HSE06 (partly with r²SCAN force constants) + T-matrix and Boltzmann transport gives a substitutional Pt impurity at the In site in rhombohedral ZnInGaO₄ (indium gallium zinc oxide) (No. 160) (ordered host, 1×10²⁰ defects per cm³ in charge state +1, excluding free-carrier scattering) (remark: the same calculation in r2SCAN missed its lab check on dopants that give free carriers; the defect's scattering is probably a little low; the real, disordered material conducts heat much less well) a mean phonon-defect scattering rate τ⁻¹ at a frequency of 0.5 THz of 0.016 ns⁻¹, a mean phonon-defect scattering rate τ⁻¹ at a frequency of 1 THz of 0.23 ns⁻¹ and a mean phonon-defect scattering rate τ⁻¹ at a frequency of 1.5 THz of 1.2 ns⁻¹.

HSE06 (partly with r²SCAN force constants) + T-matrix and Boltzmann transport gives Gd on Ga's site in beta-Ga2O3 (C2/m) (octahedral Ga site, neutral, 1e20 defects/cm³) (remark: the same calculation in r2SCAN missed its lab check) a mean phonon-defect scattering rate τ⁻¹ at a frequency of 1.5 THz of 8.3 ns⁻¹, a mean phonon-defect scattering rate τ⁻¹ at a frequency of 2 THz of 130 ns⁻¹, a mean phonon-defect scattering rate τ⁻¹ at a frequency of 3 THz of 100 ns⁻¹, a mean phonon-defect scattering rate τ⁻¹ at a frequency of 4 THz of 71 ns⁻¹ and a mean phonon-defect scattering rate τ⁻¹ at a frequency of 6 THz of 65 ns⁻¹.